Calculated properties

r2SCAN+rVV10 predicts that the (210) surface of MnP-type PtGe (Pnma) has a work function φ of 5.06 eV.
DFT-PBEsol predicts that a (11-22)-oriented surface of hexagonal Zr5Sb3S (#193) has a work function φ of 3.82 eV.
DFT-r2SCAN predicts that a (1 1 0)-oriented surface of cubic PdPt7 (#225) has a work function φ of 5.33 eV.
DFT-r2SCAN predicts that the (01-14) surface of Ti9C2N4 (P-3c1) has a work function φ of 2.94 eV.
DFT-r2SCAN predicts that a (10-11)-oriented surface of D019 PuGa3 has a work function φ of 3.98 eV.
DFT-r2SCAN predicts that a (3 1 0)-oriented surface of tetragonal La5RuTe4 (#87) has a work function φ of 2.81 eV.
DFT-r2SCAN gives a (1 1 1)-oriented surface of orthorhombic TaNi (#63) (no spin) a work function φ of 4.53 eV.
r2SCAN+rVV10 predicts that the (01-15) surface of La4N3 (R-3m) has a work function φ of 2.51 eV.
DFT-r2SCAN gives a (2 2 1)-oriented surface of CsCl-type CoGa a work function φ of 4.60 eV.
r2SCAN+rVV10 predicts that a (0 0 1)-oriented surface of orthorhombic Sc3InO2 (#59) has a work function φ of 4.07 eV.
DFT-r2SCAN predicts that the (010) surface of ScCoAl (Cmcm) has a work function φ of 3.58 eV.
DFT-r2SCAN gives a (1 0 -2)-oriented surface of monoclinic molybdenum dioxide a work function φ of 4.83 eV. Experiment gives MoO2 (P21/c) a work function of 5.9 eV (photoemission spectroscopy).